Calculated properties

compound	space group	case	theory	remark	result
reaction Ir(EtCp)(cod)* + H* → Ir(cod)* + EtCpH* on Ir(100)	-	EtCpH: 1-ethylcyclopentadiene, cod: 1,5-cyclooctadiene	harmonic transition-state theory on RPBE//rev-vdW-DF2	the path may rise further; only an estimate, as no saddle converged	log10 of the forward rate constant in s⁻¹ (200 °C, per site at unit coverages) 8.1; log10 of the forward rate constant in s⁻¹ (300 °C, per site at unit coverages) 8.8; log10 of the forward rate constant in s⁻¹ (400 °C, per site at unit coverages) 9.4; log10 of the backward rate constant in s⁻¹ (300 °C, per site at unit coverages) -12.8
Mo((CH3)3CN)2(N(CH3)2)2* → Mo((CH3)3CN)(N(CH3)2)2* + (CH3)3CN* on Mo(110) at an Al precoverage of 14.3 nm⁻²	-	A = 1.75 nm²	harmonic transition-state theory on optB88-vdW//rev-vdW-DF2	the same calculation in rev-vdW-DF2 missed its lab check on clean surfaces' barriers; the saddle has no imaginary mode on a rigid slab; may be too fast, as any rise to the separated fragments isn't counted	log10 of the forward rate constant in s⁻¹ (200 °C) 6.4; log10 of the forward rate constant in s⁻¹ (300 °C) 7.4; log10 of the forward rate constant in s⁻¹ (400 °C) 8.1; log10 of the reaction probability per collision from the gas (300 °C) 0.0
junction of amorphous HfO2 and amorphous SiO2 between TiN(001) slabs with its oxygen content raised by 1.7 atoms per square nanometer	-	O atom (bonded to 2 Si at 1.61 to 1.65 Å with an angle of 144°; 2.7 Å from the defect's centre; 4.7 Å into the amorphous SiO2 from the electrode's outer plane) at N on O's site (2.1 Å into the amorphous SiO2 from the electrode's outer plane) in a stack	r2SCAN ΔSCF	atoms' shifts narrowly missed their lab check; one small model of the interface; the stack has a lower, rebuilt form	core-level O 1s binding-energy shift (relative to the same atom without the defect) -0.41 eV
polar orthorhombic (Pca21) Hf0.5Zr0.5O2 with Al on 6.25% of the cation sites and Ta on 6.25% of the cation sites	-	(001) film at 0% biaxial strain, one quasi-random Hf14Zr14Al2Ta2O64 cell, lowest unconstrained path found for polarization reversal in 32 formula units	PBEsol	not checked against measurements	switching barrier 33.3 meV per formula unit
AlN	-	Ru_Al, charge -1, spin 1, about C3v symmetry, nucleus: Al with 4 N at 1.82 to 1.90 Å, 3.15 Å from the atom with the most spin, mean of 6 alike	PBEsol on HSE06 geometries	the ground state is unsure; the isotropic part lacks core polarization	isotropic ²⁷Al hyperfine coupling a 8.53 MHz; axial ²⁷Al hyperfine coupling b (A∥ = a + 2b) -0.69 MHz
GaN	-	V_N-Ge_Ga complex, charge +1, spin 1/2, about C3v symmetry, nucleus: N with 4 Ga at 1.94 to 1.95 Å, 4.93 Å from the atom with the most spin, mean of 3 alike	r2SCAN on HSE06 geometries	-	quadrupole coupling eQVzz/h of ¹⁴N 0.42 MHz; net spin on the atom (in its Voronoi cell) 0.042 electrons
pristine Al(111) surface	-	reaction Me* + H* → CH4 (ligand's removal by adsorbed hydrogen; following CH4 → Me* + H*), surface supercell of 1.10 nm²	transition-state theory on RPBE//r2SCAN+rVV10	not checked against measurements	log10 of the rate constant of crossing the barrier in s⁻¹ (100 °C) 0.3; log10 of the rate constant of crossing the barrier in s⁻¹ (200 °C) 3.0; log10 of the rate constant of crossing the barrier in s⁻¹ (300 °C) 4.7; log10 of the rate constant of crossing the barrier in s⁻¹ (400 °C) 6.0
amorphous In-Ga-Zn oxide (In:Ga:Zn = 1:2:1)	-	O atom (bonded to 1 In, 1 Ga and 1 Zn; 3.14 Å from the defect) at interstitial H (charge -1; as a hydroxyl; nearest metals Ga at 2.4 Å, Ga at 2.5 Å, In at 3.1 Å, Ga at 3.3 Å and Ga at 3.3 Å)	HSE06 on r2SCAN geometries	such values missed their lab check; a learned potential made the glass; metals trap two of the electrons, and in HSE06 such forms are almost never as stable as charge +1; includes a lasting rearrangement of the glass	quadrupole coupling C_Q of ¹⁷O 5.75 MHz
2H-MoTe2	P63/mmc	Pt on Mo's site	DD-RSH-CAM	-	distance from the Pt atom to its nearest neighbour, Te (charge -2) 2.59 Å; displacement of the Pt atom from the lattice site (charge -2) 0.79 Å
cyclo[CCCH2CHCCHCH2CH] adsorbed on Pt(111)	-	-	rev-vdW-DF2	-	net Bader charge on the adsorbate -0.11 e; work function change on adsorption (one adsorbate per 1.29 nm²) -1.17 eV; highest harmonic wavenumber of the adsorbate 3003 cm-1
O on the N site of a two-Si-coordinated N dangling bond near the interface of Si3N4 on the polar surfaces of Al0.25Ga0.75N	-	Si3N4/Al0.25Ga0.75N interface #2 (N-polar, (000-1)), 1.8 Å on the amorphous Si3N4 side	HISS	one site in one model; the defect moves or rebonds away from this site; the same calculation in HSE06 missed its lab check	transition level above valence band of Al0.25Ga0.75N (0/-2) 4.21 eV
HF-treated Si(111) (starting termination of one H per top Si, uptake of 5.2 HF per nm²)	-	recoil ejection of F from the surface, outward normal impulse on an outermost fluorine atom bound to 1 surface silicon atom, recoil energy 8.741 eV, one trajectory in a 1.15 nm² simulation cell at 0 K	r2SCAN molecular dynamics	-	rise of the F (at 5.89 fs) 0.54 Å; rise of the F (at 12.63 fs) 1.06 Å; rise of the F (at 20.68 fs) 1.58 Å; rise of the F (at 29.68 fs) 2.05 Å; rise of the F (at 41.68 fs) 2.56 Å; rise of the F (at 55.18 fs) 3.03 Å
free-standing (111) slab of polar orthorhombic (Pca21) HfO2 with 5 cation layers	-	polar along c, peroxide formed by adding 4 O to each face of the 45 Å² cell	LDA on r2SCAN+rVV10 geometries	not checked against measurements; the relaxation didn't fully converge; unsure, as the film's gap is nearly or fully closed in r2SCAN+rVV10; without spin, though a triplet is lower in r2SCAN+rVV10	vacuum level at the polarization's positive face minus that at its negative face 0.47 eV
gas-phase ion-pair formation e⁻ + Sc(iPr)Cl2 → Sc(iPr)Cl⁺ + Cl⁻ + e⁻	-	-	PBE0-D3(BJ)//ωB97X-D3(BJ)	not checked against measurements	thermochemical threshold energy at 0 K 7.57 eV
amorphous GaZnO_x (Ga/Zn = 1/5)	-	H atom (neighbours Zn at 1.67 Å (which has 3 O), Zn at 1.74 Å (3 O); nearest O at 2.90 and 2.92 Å) at an O vacancy holding one H (charge 0; as H on metal; the missing O was bonded to 1 Ga and 2 Zn; nearest metals Zn at 1.8 Å, Zn at 2.1 Å, Zn at 2.7 Å, Ga at 2.7 Å and Zn at 2.8 Å)	r2SCAN	not checked against measurements; a learned potential made the glass; this form is never the stable one in HSE06	isotropic ¹H hyperfine coupling 8.2 MHz; principal ¹H hyperfine value (smallest in size) 7.1 MHz; principal ¹H hyperfine value (middle in size) 7.7 MHz; principal ¹H hyperfine value (largest in size) 9.7 MHz
TiN	Fm-3m	interstitial Os	r2SCAN	-	Bader charge of Os 0.20 e; magnetic moment of Os 0 μB; relaxation volume 25.7 Å³; shortest Os-N distance 1.95 Å; shortest Os-Ti distance 2.13 Å
a-CaMgSi2O6	-	one N2 molecule, at one cell's bottleneck, in a ring of 1 Ca, 1 Mg, 4 Si and 6 O atoms, centred 1.71 Å from the nearest atom of the undisturbed glass, closest contact N to Ca 2.47 Å	rev-vdW-DF2 on r2SCAN+rVV10 geometries	not checked against measurements; a learned potential made the glass; bonds of the glass change	barrier to permeation (highest point of the easiest path through the glass, relative to the free gas) 2.11 eV; barrier to diffusion (highest point of the easiest path through the glass, relative to the lowest site) 1.44 eV
P diffusion along the coincidence interface of Rh(111) with Ti-terminated TiN(111)	-	matched at 16:13 surface cells, rotated by 13.9°, TiN strained by -0.4% and -0.4%	RPBE	the same calculation in r2SCAN missed its lab check; an idealized interface	energy of the substitutional P above the most stable state of P there 0.00 eV; energy of the P interstitial or interstitialcy above the most stable state of P there 0.87 eV
ZrSiO4	I41/amd	P_Si-F_O complex, charge +1, spin 1/2, about Cs symmetry, nucleus: O with 1 P at 1.54 Å and 2 Zr at 2.22 to 2.41 Å, 1.54 Å from the atom with the most spin, mean of 2 alike	r2SCAN on HSE06 geometries	this charge is never the stable one	quadrupole coupling eQVzz/h of ¹⁷O -5.12 MHz; net spin on the atom (in its Voronoi cell) 0.087 electrons
ordered Hf0.5Zr0.5O2	Pc	Au_Hf, total magnetization (μB): 1 for q = -4, 0 for q = -5, metastable minimum for q = -4	DD-r2SCAN	one charge is never the lowest (negative U); it has rearranged away from the named sites; an unsure charge correction; the host also self-traps holes; such barriers missed their lab check, and real ones can be far lower	Marcus capture barrier (hole capture at charge -5) 1.91 eV
polar Pca2₁ phase of ZrO2 with 6.25 cat.% Ge and 6.25 cat.% Ce	-	fully relaxed Zr28Ge2Ce2O64 supercell, one special quasi-random structure	HSE06	not checked against measurements; the polar phase is strongly distorted	lattice constant a 5.320 Å; lattice constant b 5.073 Å; lattice constant c 5.088 Å
amorphous InGaO_x (In/Ga = 1/1)	-	O atom (bonded to 4 In; 3.54 Å from the defect) at interstitial H (charge +1; as a hydroxyl; nearest metals Ga at 2.4 Å, In at 2.6 Å, In at 2.6 Å, In at 2.7 Å and In at 2.9 Å)	r2SCAN	not checked against measurements; a learned potential made the glass; without the cell's charged background, about 0.2 eV higher per unit of positive charge; with the core hole its sign may differ	initial-state O 1s binding-energy shift (relative to its element's mean in the defect-free film) 0.32 eV; initial-state O 1s binding-energy shift (relative to the same atom without the defect) 0.15 eV
SiH3N(CH3)2* → N(CH3)2* + SiH3* on Nb-precovered, Si-terminated NbSi2(10-12) (16.9 Nb/nm²)	-	A = 1.53 nm²	rev-vdW-DF2	this method missed its lab check on clean surfaces' barriers; the surface itself rearranges; counts from the reactant's rearranged layer; the layer is metastable; only an estimate, as no saddle converged	energy of the transition state relative to the gas-phase reactant -3.07 eV
one adsorbed Pb atom on an Rh(110) substrate	-	-	transition-state theory on RPBE with PBEsol's prefactor	the same calculation in r2SCAN+rVV10 missed its lab check on barriers	rate per path of hopping in the easiest direction (25 °C) 1.4e+07 s⁻¹; rate per path of hopping in the easiest direction (100 °C) 1.4e+08 s⁻¹; rate per path of hopping in the easiest direction (250 °C) 1.8e+09 s⁻¹; rate per path of hopping in the easiest direction (400 °C) 7.6e+09 s⁻¹